Crystal, Symmetry, Theory, Remark, Result
orthorhombic AlGa3In2Sb6, "Pmm2, no. 25", GGA-PBEsol, -, softest optical mode frequency at q = 0 (negative if unstable) 35.46 cm^-1; average κL at room temperature 10.97 W/mK; Tr(κL)/3 at room temperature with zero isotopic mass variance 11.05 W/mK
Sr2SnO2SeS, Cm, SevenNet-l3i5 (machine-learned potential), -, atomic volume 21.3 Å3/atom
stannite Cu2CdSnS4, I-42m, PET-MAD-S 1.6 (machine-learned potential), without LO-TO splitting, highest-frequency Γ mode without LO–TO splitting 330 cm^-1
trigonal ZnAu3Sc2, "P-3m1, no. 164", HISS+SOC, -, computed E_gap 0.00 eV
Sr2CrO2Cl2, I4/mmm, optB86b-vdW, not the ground state, net spin moment 0.57 μB per atom
tetragonal CuTlSe, "P4/nmm, no. 129", rVV10, without LO-TO splitting, highest-frequency Γ mode without LO–TO splitting 150 cm^-1
hexagonal Al2Cd3La, "P6/mmm, no. 191", HSE, -, computed E_gap 0.00 eV
trigonal NbTa2K3O9, "P-3m1, no. 164", MACE-MPA-0 (machine-learned potential), -, formation energy per atom -2.74 eV per atom